Simulation summary

- GaF$_{3}$(01$\bar{1}$2) (5-fold-coordinated site), reaction Ga(SCH3)* + 2 F* → Ga vacancy + GaF2(SCH3)(g) at a top Ga atom (originally bonded to 5 F), 2.01 nm² cell: rev-vdW-DF2//r²SCAN+rVV10 (remark: not checked against measurements) desorption energy of the etch product 3.75 eV
- C-type Y$_{2}$O$_{3}$, complex of Hf substituting for Y and an O interstitial, charge -1, C1 symmetry, local vibrational mode: the 3rd highest of 3, mostly of atoms other than the defect's O: HSE06 at r²SCAN's lattice (remark: its lab check passed, but had no case like this; may lie within the host's longitudinal optical band) harmonic wavenumber 628 cm-1
- Si–H bond of SiH(NH$_{2}$)$_{2}$–H, a polysilazane or hydrogen-rich nitride cluster model, cleaved by OH⁻ in water, 3 further explicit waters, etchant at 1 mol/L, associative path: DLPNO-CCSD(T)/CBS//B3LYP-D4 plus ωB97M-V/SMD solvation (remark: this method missed its lab check) Gibbs energy of the product complex relative to the separated reactants (25 °C) -74.3 kJ/mol
- the aqueous cleavage of the Si-N bond of Si(OSiH3)(NH2)2-NHSiH3 (a cluster model of silicon oxynitride) by H2F3⁻, 3 further explicit waters, etchant at 1 mol/L, associative path: ωB97M-V/SMD//B3LYP-D4 (remark: this method missed its lab check) electronic energy of the reactant complex relative to the separated reactants -61.5 kJ/mol, electronic energy of the first transition state relative to the separated reactants (Si-F forms) -58.2 kJ/mol, electronic energy of the first intermediate relative to the separated reactants (adduct) -124.2 kJ/mol, electronic energy of the second transition state relative to the separated reactants (H transfer) -112.1 kJ/mol, electronic energy of the second intermediate relative to the separated reactants (adduct) -141.4 kJ/mol, electronic energy of the third transition state relative to the separated reactants (Si-F forms) -117.1 kJ/mol
- Si$_{0.75}$Ge$_{0.25}$(001) channel strained to Si with HfO$_{2}$/SiO$_{2}$ as gate dielectric, Si atom (bonded to 1 O at 1.61 Å, 1 Br at 2.23 Å and 2 Ge at 2.36 to 2.37 Å; bonded to the added Br; 0.4 Å into the Si0.75Ge0.25 from the Si0.75Ge0.25/SiO2 interface at the channel's lower face) at a Si dangling bond (backed by two Ge and one O) with added Br (charge 0; 0.6 Å into the amorphous SiO2 from the Si0.75Ge0.25/SiO2 interface at the channel's lower face) in a stack: HSE06 (remark: one small model of the interface; the alloy is an ordered stand-in) intrinsic-atomic-orbital (IAO) charge of Si (ground state) 0.82 e
- InP(110) surface carrying 2.7 adsorbed iodine atoms per nm², with no adsorbates beforehand, 1.47 nm² cell: r²SCAN+rVV10 (remark: a rebuilt layer, which a real surface needn't reach) mean Bader charge before the modification (surface In bonded to 1 I of the added atoms) 0.90 e, mean Bader charge after the modification (surface In bonded to 1 I of the added atoms) 0.96 e, mean length of the intact back bonds to P before the modification (surface In bonded to 1 I of the added atoms) 2.538 Å, mean length of the intact back bonds to P after the modification (surface In bonded to 1 I of the added atoms) 2.531 Å
- rutile SnO$_{2}$ (P4$_{2}$/mnm), complex of N substituting for O and Ta substituting for Sn, in its lowest form at each charge: r²SCAN (remark: the pair may not be bound; the supercell may bias an open shell's anisotropy; not checked against measurements) slope of the formation energy with tensile biaxial strain in the (001) plane (charge +1, Fermi level at the valence band top) -41 meV/%, slope of the formation energy with tensile strain under uniaxial stress along [100] (charge +1, Fermi level at the valence band top) -8 meV/%
- otherwise H-terminated Si(110), loss peak (mostly the antisymmetric deformation of CH3 bonded to Ge) in the infrared difference spectrum (after less before, reacting groups only, field normal to the surface, 20 cm-1 line width) of the step CH3* + H* → CH4(g) (at two bonded surface atoms (Ge-CH3 and Ge-H)), 1.3 nm² cell: r²SCAN+rVV10 (remark: the product may have lower forms) harmonic wavenumber 1437 cm-1
- amorphous phase of In-Ga-Zn-O with 1:1:2 cation stoichiometry, O atom (bonded to 1 In, 1 Ga and 1 Zn; 2.98 Å from the defect) at interstitial H (charge -1; as a hydroxyl; nearest metals Ga at 2.3 Å, Ga at 2.4 Å, In at 2.8 Å, In at 2.8 Å and Zn at 2.9 Å): r²SCAN (remark: not checked against measurements; a learned potential made the glass; it may ionize in a larger cell; metals trap two of the electrons, and in HSE06 such forms are almost never as stable as charge +1; includes a lasting rearrangement of the glass; without the cell's charged background, about 0.2 eV higher per unit of positive charge; with the core hole its sign may differ) initial-state O 1s binding-energy shift (relative to its element's mean in the defect-free film) -0.01 eV, initial-state O 1s binding-energy shift (relative to the same atom without the defect) -0.05 eV
- an intermediate of the gas-phase ligand exchange IrF6 + In(CH3)3 → Ir(CH3)F5 + In(CH3)2F, quartet, whose only reacting bonds are the old Ir-F and the new In-F: ωB97M-V//ωB97X-D3(BJ) (remark: not checked against measurements; strong spin-orbit coupling is left out) enthalpy at 298 K relative to the separated reactants -220.7 kJ/mol
- reaction SiCH3* + H* → CH4* + Si* on Si-terminated tetragonal MoSi2(112) precovered with 14.5 O per nm², 1.24 nm² cell: harmonic transition-state theory on r²SCAN+rVV10//rev-vdW-DF2 (remark: the same calculation in rev-vdW-DF2 missed its lab check on clean surfaces' barriers; the surface itself rearranges; the layer rearranges into a higher form than its reference, and a lower one may exist; the layer has a lower arrangement that the search missed; may include a further rebuilding of the surface) log10 of the backward rate constant in s⁻¹ (300 °C, per site at unit coverages) -2.3
- the reaction cyclo[CH2CH2CHCHCH]* → CpH* + H* on Al/Cu-terminated η2-CuAl(001) (axes b < c < a): harmonic transition-state theory on optB88-vdW//rev-vdW-DF2 (remark: the same calculation in rev-vdW-DF2 missed its lab check on barriers) log10 of the forward rate constant in s⁻¹ (200 °C) 2.3, log10 of the forward rate constant in s⁻¹ (300 °C) 4.2, log10 of the forward rate constant in s⁻¹ (400 °C) 5.6, log10 of the backward rate constant in s⁻¹ (300 °C, per site at unit coverages) 4.1
- OsAl (Pm$\bar{3}$m), vacancy-mediated migration of Zn, on Os's site, paired with a vacancy of Os: optB86b-vdW on r²SCAN geometries (remark: the same calculation in r2SCAN missed its lab check; an upper bound) activation energy of diffusion at a fixed vacancy concentration 2.69 eV
- amorphous SiO2 with 4.1 F per nm², surface Si atom (bonded to 3 O, and to O of the adsorbate; 3.3 Å below the adsorbate-free surface's top heavy atom) beside adsorbed atomic O, coverage 0.69 per nm²: r²SCAN ΔSCF on r²SCAN+rVV10 geometries (remark: its lab check passed, but had no case like this; one small patch, and a learned potential made the glass; the surface is metastable, as it has a lower form; a bond of the surface opens) core-level Si 2p3/2 binding energy (from the vacuum level of the adsorbate-free surface, calibrated to one measured line) 109.33 eV, core-level Si 2p3/2 binding-energy shift (relative to the substrate's own line) -0.18 eV, initial-state part of the Si 2p3/2 shift (relative to the substrate's own line) -0.15 eV, final-state (screening) part of the Si 2p3/2 shift (relative to the substrate's own line) -0.03 eV
- elementary step Si$_{2}$H$_{6}$* → SiH$_{3}$SiH$_{2}$* + H* on I-covered Mo(321) with 6.3 preadsorbed I atoms per nm², 1.11 nm² cell: optB88-vdW//rev-vdW-DF2 (remark: not checked against measurements; the layer rearranges into a higher form than its reference, and a lower one may exist; an adsorbate has partly split; an adsorbed state may be short-lived; it may split as it lands) reaction energy (each species adsorbed separately) -0.81 eV
- C (Fd-3m), Na on C's site, charge 0, spin 3/2, about Td symmetry, nucleus: C with 4 C at 1.48 to 1.55 Å, 1.48 Å from the atom with the most spin, mean of 12 alike: HSE06 principal ¹³C hyperfine value (smallest in size) -6.39 MHz, principal ¹³C hyperfine value (middle in size) -7.59 MHz, principal ¹³C hyperfine value (largest in size) -8.26 MHz, core-polarization part of the isotropic ¹³C hyperfine coupling 0.59 MHz